Computed values

crystal & space group & functional & remark & CTE ∥ c at 300 K [ppm/K] \\
\hline
wurtzite MgTe & P63mc & PBEsol & doubtful & 0.399 \\
MgCdSSe & P3m1, No. 156 & PBEsol & doubtful & 0.841 \\